| Formula | Space group | Case | Method | Remark | Result |
|---|---|---|---|---|---|
| P21/c Hf₀.₅Zr₀.₅O₂ with 6.25% of the cations replaced by Y and 3.12% by W | - | zero stress, one Zr₁₅Hf₁₄Y₂WO₆₄ special quasirandom structure (SQS) | HSE | not checked against measurements | average high-frequency dielectric constant ε_∞ 4.41 |
| BiSbTe₃ | P2/m | niobium dopant on an antimony site, ordered alloy | HSE | an unsure finite-size correction; a charge may not be stable; this method missed its lab check on levels | zero-phonon line (ZPL) for electron capture at q = +1 0.37 eV; d_FC (electron capture, initial charge state +1) 0.11 eV; luminescence peak if a centre of charge +1 captures an electron radiatively 0.27 eV; PL FWHM (300 K, electron capture, initial charge +1) 0.18 eV |
| reaction Hf(CH3O)(MeCp)2(CH3)* → Hf(MeCp)2(CH3)* + CH3O* on Hf/N-terminated HfN(100) | - | - | RPBE//rev-vdW-DF2 | the reactant is unbound in this method, so this means little | activation barrier relative to the adsorbed reactant 1.10 eV |
| amorphous ternary oxide containing gallium and zinc in a mole ratio of 1 to 1 | - | Ga atom (bonded to 4 O; 3.16 Å from the defect) at an O vacancy holding one H (charge -1; as H on metal; the missing O was bonded to 2 Ga and 1 Zn; nearest metals Ga at 1.9 Å, Zn at 2.1 Å, Ga at 2.6 Å, Zn at 3.0 Å and Zn at 3.1 Å) | HSE06 on r2SCAN geometries | such values missed their lab check; a learned potential made the glass; metals trap two of the electrons | C_Q (e²qQ/h) of ⁷¹Ga 18.4 MHz |
| single Ir adatom at a triangular-microfacet step edge (B step) on the (111) face of Pt | - | - | transition-state theory on r2SCAN+rVV10 with PBEsol's prefactor | this method missed its lab check on barriers; functionals disagree on its spin; the slab's magnetism may be an artefact | hop frequency per pathway on the terrace at 25 °C 1.6e+07 s⁻¹; hop frequency per pathway on the terrace at 100 °C 1.7e+08 s⁻¹; hop frequency per pathway on the terrace at 250 °C 2.7e+09 s⁻¹; hop frequency per pathway on the terrace at 400 °C 1.2e+10 s⁻¹ |
| reaction RuCp2(g) + chd(g) → Ru(s) + C6H6(g) + 2 CpH(g) | - | chd: 1,3-cyclohexadiene | r2SCAN+rVV10//rev-vdW-DF2 | this method missed its lab check, putting depositions too far uphill | ΔE_rxn (electronic) 0.06 eV |
| initially clean Si(111)-(2×2) adatom–rest-atom surface after adsorption of 2.6 Cl atoms per nm² | - | reaction Cl(g) → Cl(surface), lateral cell area of 1.53 nm² | RPBE//r2SCAN+rVV10 | r2SCAN+rVV10 missed its lab check on metals; a rebuilt layer, which a real surface needn't reach | integral reaction energy at this coverage, averaged from zero coverage -3.73 eV |
| amorphous ternary oxide containing indium and gallium in a mole ratio of 1 to 2 | - | In atom (bonded to 5 O; to 6 O without the defect; 2.40 Å from the defect) at an O vacancy (charge +2; the missing O was bonded to 2 In and 1 Ga; nearest metals Ga at 2.1 Å, In at 2.2 Å, In at 2.4 Å, Ga at 2.9 Å and Ga at 3.4 Å) | r²SCAN | such values missed their lab check, which had only other elements; a learned potential made the glass | ¹¹⁵In NMR quadrupolar coupling parameter C_Q 217 MHz; quadrupole asymmetry parameter η 0.73 |
| wolfram (W) | Im3̄m | sulfur atoms randomly occupying tungsten lattice sites, 3.0 defects per 100 lattice sites | GGA-PBEsol | - | d_min(S–S) 3.17 Å; shortest S–W distance 2.42 Å; d_min(W–W) 2.67 Å |
| monoclinic hafnium dioxide | P2₁/c | barium dopant on a hafnium site adjacent to a tantalum dopant on a hafnium site, spin state with total moment 1 μB for defect charge -2 and 2 μB for defect charge -3 | HSE | the spin is unsure; the pair isn't bound at some charges; the host also self-traps holes; such energies were too low in their lab check | vertical photoluminescence energy for hole capture at charge -3 4.83 eV |
| Br:CdS in the wurtzite (P6₃mc) structure at [Br] = 5.5×10²⁰ cm⁻³, i.e. 2.78% of the S sites | - | periodic impurity array (q = 0), undoped r2SCAN+rVV10 latt. params., w/o SOC | LAK on r2SCAN geometries | the same calculation in HSE06 missed its lab check | calculated band-gap change ΔE_g for jellium electron doping of the pure host to the same carrier concentration 0.000 eV; increase in the optical gap ΔE_g,opt (undoped host, equal electron density in jellium) 1.026 eV; optical mass of the pristine host at the same free-electron density with compensating jellium 0.382 mₑ; unscreened ħω_p (undoped host, same electron count, jellium background) 1.41 eV |
| the reaction Si3H8* → SiH3SiH2SiH2* + H* on Ni-terminated δ-Ni2Si(100) (axes b < a < c) precovered with 2.9 PF3 per nm² | - | 1.05 nm² cell | harmonic transition-state theory on RPBE//rev-vdW-DF2 | the layer rearranges into a higher form than its reference, and a lower one may exist; an adsorbate has partly split; it may split as it lands | base-10 logarithm of the forward reaction rate constant in s⁻¹ at 200 °C 12.7; base-10 logarithm of the forward reaction rate constant in s⁻¹ at 300 °C 12.8; base-10 logarithm of the forward reaction rate constant in s⁻¹ at 400 °C 12.9 |
| intermediate (INT) along the aqueous-phase pathway for Si–O bond breaking by F⁻ in the SiH(GeH₃)₂-OH cluster model of SiGe | - | 3 further explicit waters, etchant at 1 mol/L, associative path; at this point: adduct | B3LYP-D4/C-PCM | - | Si–O_LG distance (LG: leaving group) 1.709 Å; interatomic distance between Si and F in the new bond 1.812 Å; angle between the newly bound group and the leaving group at the reaction center 88 deg |
| hexagonal MoSi₂(101̄1) surface (Si-terminated) containing one Ni-on-Mo point defect at a depth of 1.2 Å | - | - | r2SCAN+rVV10 on rescaled rev-vdW-DF2 geometries | the same calculation in rev-vdW-DF2 missed its lab check on pure metals | E_sub (Ni replacing Mo, vs. solid Mo and FM solid Ni) 0.95 eV; solute segregation energy (zero at the corresponding site 4.6 Å deep, negative where this site is more stable) -0.89 eV |
| amorphous Ta₂O₅ surface with OH at an areal density of 4.7 nm⁻² | - | O atom (in C2H6AlO; bonded to H and Al) of the adsorbed product of the step O-AlEt2* + H2O → O-AlEt(OH)* + C2H6 (earlier: AlEt3 monomer binds at O-H and loses Et as C2H6), θ = 0.79 nm⁻² | r2SCAN+rVV10 | one small patch, and a learned potential made the glass; the surface is metastable, as it has a lower form; the product may have lower forms | O-H bond distance 0.96 Å; O-Al bond distance 1.72 Å; perpendicular height above the outermost heavy atom of the adsorbate-free substrate -0.1 Å |
| crystalline SiO₂ in the α-cristobalite form, (101) face, with 4.9 F atoms/nm² | - | ligand transfer F* + CCl4 → Cl* + CFCl3, which hands Cl to a top Si atom (originally bonded to 3 O and 1 F), lateral cell area of 1.63 nm² | r2SCAN+rVV10 | - | zero-point energy change upon adsorption prior to reaction 0.01 eV; ZPE correction to the reaction energy (separated reactants → separated products) 0.01 eV |